Task: estimate the RPBE//rev-vdW-DF2 result for the reaction Ir(C2H4)2(acac)(g) + 13/2 H2(g) → Ir(s) + 2 CO(g) + 7 CH4(g) (acac: acetylacetonate) (remark: this method missed its lab check, putting depositions too far uphill).
Answer: electronic contribution to the reaction energy -6.24 eV, ΔG at 200 °C with each gas at 1 bar -7.12 eV, ΔG at 300 °C with each gas at 1 bar -7.44 eV and ΔG at 400 °C with each gas at 1 bar -7.74 eV

Task: estimate the CCSD(T)//ωB97X-D3(BJ) result for the gas-phase dissociative ionization e⁻ + Cu(O2CH)2 → Cu(O2CH) + O2CH⁺ (rearranged) + 2 e⁻ (remark: not checked against measurements).
Answer: 0 K thermochemical limit for the reaction 11.14 eV

Task: estimate the PBEsol result for the band of the torsion of OH bonded to Sn (one mode per cell) at the reacting site before the step Sn-O-H* + HfCl4 → Sn-O-HfCl3* + HCl (earlier: SnCl4 binds at O-H and loses Cl as HCl, then H2O replaces the grafted group's Cl with OH, releasing HCl (three times)) on α-cristobalite SiO$_{2}$(101) with a single-silanol density of 4.9 nm⁻² (in-plane cell area of 1.6 nm²) (remark: not checked against measurements; less sure, as it couples to atoms that were held; rough, from few k-points).
Answer: total in-plane IR intensity per cell (both components added) 10 km/mol

Q: What does RPBE give for diffusion of the Si vacancy along the coincidence interface of tetragonal WSi2(110) with Ta-terminated WC-type TaN(0001) (coincidence-site match of 4:9 surface cells, θ = 0.2°, TaN strain 3.1%, 2.3%) (remark: the same calculation in r2SCAN missed its lab check; an idealized interface)?
A: The migration barrier in the easiest direction minus the bulk's, plus the segregation energy is -0.48 eV.

Q: What does rev-vdW-DF2//r2SCAN+rVV10 give for the reaction ZrCl4 → ZrCl3* + Cl* (dissociative adsorption) on bare β-Si3N4(0001) (in-plane supercell area of 1.50 nm²) (remark: not checked against measurements)?
A: The pre-reaction adsorption energy (negative = energetically favorable) is -5.51 eV and the reaction energy from infinitely separated reactants to the product, best site found is -5.85 eV.

Q: What does r2SCAN give for a Ga atom (bonded to 4 O at 1.78 to 1.89 Å) in amorphous In-Ga-O with In:Ga = 1:2 (sample 8, generated by quenching, no defect introduced) (remark: such values missed their lab check; a learned potential made the glass)?
A: The ⁷¹Ga quadrupolar coupling constant C_Q is -17.1 MHz and the asymmetry parameter η of the electric field gradient tensor is 0.47.

Q: What does r2SCAN give for P-site-doped GaP (F-43m) with 3.9×10²⁰ C atoms per cm³ (1.56% of that sublattice) (periodically repeated neutral dopants, lattice constants fixed at the undoped r2SCAN values, no SOC) (remark: not checked against measurements)?
A: The rms hole–impurity matrix element times supercell volume at momentum transfer 0.50 Å⁻¹, 0.20 eV from the band edge is 14 eV Å³.

Task: estimate the optB88-vdW//rev-vdW-DF2 result for the reaction HCOOH* → CHOH* + O* on Rh(100) (remark: not checked against measurements).
Answer: energy of reaction with all species adsorbed separately 0.04 eV